[HSE06-D3(BJ)//r2SCAN+rVV10] amorphous SiO2 with 4.1 OH per nm², reaction O-[C5H13O2Si]* + Ru(EtCp)(dmpd) → O-Ru(EtCp)* + [C5H13O2Si]dmpd (Ru(EtCp)(dmpd) = (2,4-dimethylpentadienyl)(ethylcyclopentadienyl)ruthenium) at a full inhibitor layer of trimethoxy(propyl)silane (bound by Si(nPr)(OMe)3 + H* → SiC5H13O2* + CH4O; 2.8 per nm²), less one molecule per cell,, 1.45 nm² cell (remark: not checked against measurements; a higher saddle may lie on the way; from a constrained structure, not a true saddle; one patch of a glass that a learned potential made; the slab has a lower form): saddle-point energy relative to the isolated reactants = 2.18 eV, ΔE‡ (from the adsorbed state) = 3.11 eV
[HSE06-D3(BJ)//r2SCAN+rVV10] amorphous HfO2 with 6.7 OH per 100 Å² of surface, reaction Hf(NEtMe)4 → HfC12H32N4(H)* (in which the surface's O-H bond parts, with what it took from the surface in brackets; Hf(NEtMe)4 = tetrakis(ethylmethylamido)hafnium) at a full inhibitor layer of bis(dimethylamino)dimethylsilane (bound by SiMe2(NMe2)2 + H* → SiC4H12N* + C2H7N; 1.7 per nm²), less one molecule per cell,, supercell area of 1.19 nm² (remark: not checked against measurements; one patch of a glass that a learned potential made): saddle-point energy relative to the isolated reactants = -1.63 eV, transition-state energy difference between the inhibited and uninhibited surfaces (inhibited − uninhibited, each at its best site) = 0.13 eV
[optB88-vdW//r2SCAN+rVV10] bare TiN(100), reaction MoO2Cl2 → MoO2Cl* + Cl* at a full inhibitor layer of hexafluoroacetylacetone (enol) (bound by Hhfac → C5HO2F6* + ½ H2; 2.8 per nm²), 1.78 nm² cell (remark: not checked against measurements; an unconfirmed saddle): saddle-point energy relative to the isolated reactants = 0.44 eV, transition-state energy difference between the inhibited and uninhibited surfaces (inhibited − uninhibited, each at its best site) = 3.92 eV
[rev-vdW-DF2//r2SCAN+rVV10] bare Ru(0001), reaction C4H7O* + H2O → butanal + OH* at a full inhibitor layer of butanal (bound by butanal → C4H7O* + ½ H2; 3.8 per nm²), 1.57 nm² cell (remark: r2SCAN+rVV10 missed its lab check on layers' densities and losses): saddle-point energy relative to the isolated reactants = 0.17 eV, reaction energy from the separated reactants to the adsorbed products = -0.02 eV, reaction energy from the separated reactants to the separated products = 0.55 eV, desorption energy E_des of the gas-phase product = 0.57 eV
[rev-vdW-DF2//r2SCAN+rVV10] amorphous Si3N4 with 4.3 NH2 and 4.3 NH per nm², reaction N-H* + MoCl5 → N-MoCl4* + HCl at a full inhibitor layer of trichloro(propyl)silane (bound by Si(nPr)Cl3 + H* → SiC3H7Cl2* + HCl; 2.6 per nm²), less one molecule per cell,, 1.16 nm² cell (remark: not checked against measurements; from a constrained structure, not a true saddle; its edge-sharing tetrahedra may be unusually reactive; one patch of a glass that a learned potential made; the slab has a lower form): saddle-point energy relative to the isolated reactants = 0.58 eV, ΔE‡ (from the adsorbed state) = 1.12 eV, transition-state energy difference between the inhibited and uninhibited surfaces (inhibited − uninhibited, each at its best site) = 1.42 eV
[r2SCAN+rVV10] clean (110) surface of tungsten, reaction [C2H5O]* + Ru(EtCp)2 → EtCp* + [C2H5O]Ru(EtCp) (Ru(EtCp)2 = bis(ethylcyclopentadienyl)ruthenium) at a full inhibitor layer of ethanol (bound by EtOH → C2H5O* + ½ H2; 6.7 per nm²), supercell area of 1.48 nm² (remark: not checked against measurements; an inhibitor lifts off the surface, over an unknown barrier; from a constrained structure, not a true saddle): saddle-point energy relative to the isolated reactants = 4.69 eV, ΔE‡ (from the adsorbed state) = 5.34 eV
[r2SCAN+rVV10] amorphous Al2O3 with 7.2 OH per nm², reaction WF6 → WF5* + F* at a full inhibitor layer of acetic acid (bound by AcOH + OH* → C2H3O2* + H2O; 5.4 per nm²), 1.11 nm² cell (remark: not checked against measurements; from a constrained structure, not a true saddle; one patch of a glass that a learned potential made; the reference layer relaxed to a lower form; the slab has a lower form): saddle-point energy relative to the isolated reactants = 1.21 eV, ΔE‡ (from the adsorbed state) = 1.77 eV, transition-state energy difference between the inhibited and uninhibited surfaces (inhibited − uninhibited, each at its best site) = 2.67 eV
[HSE06-D3(BJ)//r2SCAN+rVV10] hydroxylated m-ZrO2(-111) with 4.5 bridging OH/nm², reaction O-H* + Ru(tmm)(CO)3 → O-Ru(CO)3(tmm·H)* (Ru(tmm)(CO)3 = tricarbonyl(trimethylenemethane)ruthenium) at a full inhibitor layer of aniline (bound by aniline + OH* → C6H6N* + H2O; 2.3 per nm²), supercell area of 1.33 nm² (remark: not checked against measurements; from a constrained structure, not a true saddle; the true top may be higher): saddle-point energy relative to the isolated reactants = 0.90 eV, ΔE‡ (from the adsorbed state) = 1.80 eV, transition-state energy difference between the inhibited and uninhibited surfaces (inhibited − uninhibited, each at its best site) = 0.71 eV